Computed values

- gaseous Al(C2H5)(CH3)Cl: ωB97X-D3(BJ) dipole moment 2.17 D
- single iron adatom on suspended monolayer SnS2 (1T polytype) without defects: HSE06+rVV10 on r2SCAN+rVV10 geometries (remark: the same calculation in r2SCAN+rVV10 missed its lab check) binding energy (at its deepest site, against the free atom, positive if bound) 2.98 eV, energy relative to the free atom (at the transition state for passing through) -0.52 eV
- bare W(110), reaction Ru(tmm)(CO)3 → Ru(tmm)(CO)2* + CO* (Ru(tmm)(CO)3 = tricarbonyl(trimethylenemethane)ruthenium) at a full inhibitor layer of pyridine (bound by pyridine → C5H4N* + ½ H2; 4.7 per nm²), less one molecule per cell,, 1.48 nm² cell, gas at 10 Pa: transition-state theory on r2SCAN+rVV10 (remark: not checked against measurements; from a constrained structure, not a true saddle; with estimated vibrations) log10 of the prefactor of the reaction from the adsorbed state in s⁻¹ (250 °C) 10.4, log10 of the rate constant of the reaction from the adsorbed state in s⁻¹ (250 °C) -5.6
- stepped H-covered Si(001)-(2×1) with SB steps of the rebonded type, reaction SiH2(g) + H* → SiH3* (insertion in a surface bond) at a surface Si atom that is rebonded to a step, lateral cell area of 4.73 nm²: RPBE//r2SCAN+rVV10 (remark: not checked against measurements; a structure isn't fully relaxed) reaction energy (from the separated reactants to the product) -2.48 eV
- CrB-type MoB, after r2SCAN structural relaxation, unit cell with c < a < b: LAK product ρλ of resistivity and mean free path (constant mean free path, along a) 9.35 ×10⁻¹⁶ Ω m², product ρλ of resistivity and mean free path (constant mean free path, along b) 8.00 ×10⁻¹⁶ Ω m², product ρλ of resistivity and mean free path (constant mean free path, along c) 5.62 ×10⁻¹⁶ Ω m², product ρλ of resistivity and mean free path (constant mean free path, from the conductivity's mean over directions) 7.32 ×10⁻¹⁶ Ω m²
- P42/mnm SnO2 with [As_Sn] = 1.1×10²¹ cm⁻³ (4.17% of Sn sites), periodically doped with neutral impurities, r2SCAN cell parameters from before doping, excluding SOC: HSE06 on r2SCAN geometries (remark: this method missed its lab check; the Fermi level is uncertain) Fermi level above the valence band edge 3.657 eV, rise of the absorption edge 1.022 eV
- aqueous conversion of [Fe(C6H5O3)(H2O)4]²⁺ (octahedral, sextet, ligand bound by 1 carbonyl O and 1 phenolic O) to [Fe(C6H6O3)(OH)(H2O)4]²⁺ (octahedral, sextet, ligand bound by 1 phenolic O, protonated at carbonyl O), balanced by liquid water; ligand, in any protonation state: maltolate: PBE0-D3(BJ)/SMD//B3LYP-D4 with no outer waters (remark: not checked against measurements) standard Gibbs energy change at 25 °C 27.2 kJ/mol
- 2nd intermediate in Si-O cleavage with HF2⁻(aq) as the etching species and the Si(OH)3-OSiH3 cluster standing in for SiO2, 2 further explicit waters, etchant at 1 mol/L, associative path; at this point: adduct: ωB97M-V/SMD//B3LYP-D4 Si-O Wiberg bond order (bond to the leaving group) 0.40, intrinsic atomic orbital charge on the central Si 1.92 e, intrinsic atomic orbital charge on the leaving O -0.89 e, Si-F Wiberg bond order (new bond) 0.51
- thermal ALD of Al3Sc on Al/Sc-terminated Al3Sc(111) from ScCp2Cl, then Al(CH3CH(CH2)CH3)3, doses: 10 Pa for 2 s then 100 Pa for 10 s, with 5 s purges: a mean-field microkinetic model on r2SCAN+rVV10//rev-vdW-DF2 (worse than guessing on published processes) (remark: this model missed its lab check; the model has no sink for the precursor's carbon, so any that stays limits growth; the cycles deposit an excess of the co-reactant's metal, with solid Al4C3 favoured; the co-reactant alone keeps depositing its own metal) net Al growth per cycle (200 °C) 4.6 atoms/nm², net Sc growth per cycle (200 °C) 0.00 atoms/nm²
- amorphous InGaZnO4 of low density (4.75 g/cm³), H atom (neighbours Zn at 1.57 Å (which has 3 O); nearest O at 2.65 and 2.70 Å) with the most spin in its sphere at interstitial H (charge 0; as H on metal; nearest metals Zn at 1.6 Å, Ga at 3.5 Å, Ga at 4.1 Å, Ga at 4.2 Å and In at 4.4 Å): LAK on r2SCAN geometries (remark: a learned potential made the glass; this form is never the stable one in HSE06) isotropic ¹H hyperfine coupling 656 MHz, principal ¹H hyperfine value (smallest in size) 653 MHz, principal ¹H hyperfine value (middle in size) 655 MHz, principal ¹H hyperfine value (largest in size) 659 MHz
- isolated neutral V–Zr atom pair, energies in the center-of-mass system, classical scattering by the repulsive branch of the lowest state identified: scalar-relativistic ωB97M-V (remark: not checked against measurements) momentum-transfer cross section (at 100 eV) 3.72 Å², momentum-transfer cross section (at 300 eV) 2.39 Å², momentum-transfer cross section (at 1000 eV) 1.32 Å², momentum-transfer cross section (at 3000 eV) 0.660 Å²
- zinc-blende GeSi, Au_Si defect, ordered approximant, net defect charge -1 e: HSE06 (remark: rough, as its electronic state depends on the k-points) distance from Au to Ge (the 4 nearest Ge) 2.45 Å
- Sr-doped polar orthorhombic Hf0.5Zr0.5O2 (Pca2₁) with Sr on 9.38% of cation sites and charge-compensating vacancies on 4.69% of O sites, at zero stress, single quasirandom Zr15Hf14Sr3O61 supercell without domain walls, tensor axes: 1 long axis, 3 along P (P = 0 in fluorite): PBEsol (remark: not checked against measurements) elastic constant C11 300 GPa, elastic constant C22 326 GPa, elastic constant C33 335 GPa, elastic constant C23 121 GPa, elastic constant C13 114 GPa, elastic constant C12 128 GPa
- quartz (SiO2) (P3_221), C_Si defect, charge 0, C2 symmetry, local vibrational mode: the 2nd highest of 6, in a phonon gap: r²SCAN share of the mode's kinetic energy (on the defect's C) 0.35, share of the mode's kinetic energy (on an O 1.40 Å from the defect's C, the higher in share of 2 such) 0.13, share of the mode's kinetic energy (on an O 1.40 Å from the defect's C, the lower in share of 2 such) 0.12, share of the mode's kinetic energy (on an O 1.38 Å from the defect's C, the higher in share of 2 such) 0.06, share of the mode's kinetic energy (on an O 1.38 Å from the defect's C, the lower in share of 2 such) 0.06, share of the mode's kinetic energy (on a nearby O) 0.03
- CH2C(O)CHNCH adsorbed on Cu(111): rev-vdW-DF2 shortest bond from adsorbate C to surface Cu 1.97 Å, shortest bond from adsorbate O to surface Cu 2.06 Å, longest C-N bond length within the adsorbate 1.35 Å, longest C-C bond length within the adsorbate 1.48 Å, C-O bond length within the adsorbate 1.31 Å
- aqueous species In(CN)(H2O)6²⁺, pentagonal bipyramidal, singlet, ligand bound by 1 C; ligand, in any protonation state: cyanide: ωB97M-V/SMD//B3LYP-D4 with no outer waters intrinsic atomic orbital charge on In 1.54 e, intrinsic atomic orbital charge on the CN ligand -0.51 e, mean intrinsic atomic orbital charge per water ligand 0.16 e, intrinsic atomic orbital charge on the most positive H 0.446 e